Computed values

crystal, system, functional, remark, result
anatase TiO2 (I41/amd) doped with Zr on 1.56% of the Ti sites (4.6×10²⁰ cm⁻³), "periodic neutral impurities, r2SCAN lattice of the undoped host, spin-orbit coupling neglected", r²SCAN, not checked against measurements, free carriers per dopant in the host bands 0.00
3C-SiC crystal (F-43m) with 1.5×10²¹ titanium atoms per cubic centimeter incorporated on 3.12% of its carbon sites, "periodic dopant array, charge state q = 0, cell fixed to the undoped r2SCAN lattice, local symmetry 3m, no SOC", LAK on r²SCAN geometries, not checked against measurements, free carriers per dopant in the host bands 0.00
"O-doped 2H-MoTe2 (P63/mmc, 6.25% of Te sites substituted, 1.6×10²¹ cm⁻³)", "layered crystal in bulk form, neutral dopant superlattice, r2SCAN+rVV10 cell parameters of the undoped host, SOC excluded", TASK on r²SCAN+rVV10 geometries, not checked against measurements, free carriers per dopant in the host bands 0.00
F-43m InSb containing 4.5×10²⁰ cm⁻³ of As_Sb defects (3.12% of Sb sites), "periodically arranged neutral impurities, cell dimensions from r2SCAN+rVV10 for the undoped crystal, no spin-orbit interaction", HSE06 on r²SCAN geometries, not checked against measurements, free carriers per dopant in the host bands 0.00; computed undoped band-gap energy Eg0 0.317 eV; computed occupied–unoccupied gap of the doped cell on the sampled k-grid 0.248 eV